Simulation summary

Na2TiB2O6 (No. 12) by r2SCAN meta-GGA => EFG Vzz (Na) 0.43 ×10²¹ V/m², ηQ(Na) 0.48, absolute value of eQV_zz/h at the sodium nucleus 1.08 MHz, highest ν_NQR(Na) 0.558 MHz, EFG Vzz (Ti) -2.21 ×10²¹ V/m², ηQ(Ti) 0.03
WO8P2 (No. 62) by r2SCAN meta-GGA => EFG Vzz (W) -13.0 ×10²¹ V/m², ηQ(W) 0.96
Rh6NiCr2 (No. 69) by r2SCAN meta-GGA => EFG Vzz (Cr) -1.88 ×10²¹ V/m², ηQ(Cr) 0.16, absolute value of eQV_zz/h at the chromium nucleus 6.83 MHz, highest ν_NQR(Cr) 3.43 MHz, EFG Vzz (Ni) -2.65 ×10²¹ V/m², ηQ(Ni) 0.02
Zn2Pt2Ba (No. 139) by r2SCAN meta-GGA => EFG Vzz (Ba) 3.89 ×10²¹ V/m², ηQ(Ba) 0.00, absolute value of eQV_zz/h at the barium nucleus 22.2 MHz, highest ν_NQR(Ba) 11.1 MHz, EFG Vzz (Zn) 2.22 ×10²¹ V/m², ηQ(Zn) 0.00
K2HAsO4·6H2O (No. 9) by r2SCAN meta-GGA => EFG Vzz (As) 9.39 ×10²¹ V/m², ηQ(As) 0.28, absolute value of eQV_zz/h at the arsenic nucleus 70.6 MHz, highest ν_NQR(As) 35.8 MHz
MgFr3H5 (No. 140) by r²SCAN+rVV10 => EFG Vzz (Mg) -0.29 ×10²¹ V/m², ηQ(Mg) 0.00, absolute value of eQV_zz/h at the magnesium nucleus 1.42 MHz, highest ν_NQR(Mg) 0.425 MHz
AuCu2Rh (No. 123) by r2SCAN meta-GGA => EFG Vzz (Rh) -3.25 ×10²¹ V/m², ηQ(Rh) 0.00, EFG Vzz (Cu) -0.57 ×10²¹ V/m², ηQ(Cu) 0.00, absolute value of eQV_zz/h at the copper nucleus 3.02 MHz, highest ν_NQR(Cu) 1.51 MHz
Cu3Na5HAs4O16 (No. 2) by r²SCAN+U => EFG Vzz (H) 0.51 ×10²¹ V/m², ηQ(H) 0.30, absolute value of eQV_zz/h at the hydrogen nucleus 0.035 MHz, highest ν_NQR(H) 0.029 MHz
V2SiC (No. 194) by r2SCAN meta-GGA => EFG Vzz (V) 0.18 ×10²¹ V/m², ηQ(V) 0.00, absolute value of eQV_zz/h at the vanadium nucleus 0.223 MHz, highest ν_NQR(V) 0.048 MHz, EFG Vzz (Si) -6.71 ×10²¹ V/m², ηQ(Si) 0.00
ZnRuSc2 (No. 123) by r2SCAN meta-GGA => EFG Vzz (Sc) 0.20 ×10²¹ V/m², ηQ(Sc) 0.00, absolute value of eQV_zz/h at the scandium nucleus 1.08 MHz, highest ν_NQR(Sc) 0.230 MHz, EFG Vzz (Ru) 5.89 ×10²¹ V/m², ηQ(Ru) 0.00
TiAg2BaSe3S (No. 1) by r²SCAN+rVV10 => EFG Vzz (Ba) -3.68 ×10²¹ V/m², ηQ(Ba) 0.90, absolute value of eQV_zz/h at the barium nucleus 21.0 MHz, highest ν_NQR(Ba) 11.8 MHz, EFG Vzz (Ti) 2.21 ×10²¹ V/m², ηQ(Ti) 0.88
AlY3N (No. 63) by r2SCAN meta-GGA => EFG Vzz (Al) 3.08 ×10²¹ V/m², ηQ(Al) 0.25, absolute value of eQV_zz/h at the aluminum nucleus 10.9 MHz, highest ν_NQR(Al) 3.23 MHz, EFG Vzz (N) -0.21 ×10²¹ V/m², ηQ(N) 0.18
Al2PtRhLa (No. 129) by r2SCAN meta-GGA => EFG Vzz (La) 1.59 ×10²¹ V/m², ηQ(La) 0.00, absolute value of eQV_zz/h at the lanthanum nucleus 7.90 MHz, highest ν_NQR(La) 1.69 MHz, EFG Vzz (Rh) 11.5 ×10²¹ V/m², ηQ(Rh) 0.00
Rb2Li2PuSe4 (C2/m) by r²SCAN+rVV10 => EFG Vzz (Rb) -2.24 ×10²¹ V/m², ηQ(Rb) 0.08, absolute value of eQV_zz/h at the rubidium nucleus 7.24 MHz, highest ν_NQR(Rb) 3.62 MHz, EFG Vzz (Li) -0.051 ×10²¹ V/m², ηQ(Li) 0.27
BaSr2LaPd (P4/mmm) by r2SCAN meta-GGA => EFG Vzz (Pd) 16.1 ×10²¹ V/m², ηQ(Pd) 0.00, absolute value of eQV_zz/h at the palladium nucleus 257 MHz, highest ν_NQR(Pd) 77.2 MHz
Ga4NiLu (No. 63) by r2SCAN meta-GGA => EFG Vzz (Lu) 12.4 ×10²¹ V/m², ηQ(Lu) 0.33, absolute value of eQV_zz/h at the lutetium nucleus 1043 MHz, highest ν_NQR(Lu) 221 MHz, EFG Vzz (Ni) -1.70 ×10²¹ V/m², ηQ(Ni) 0.48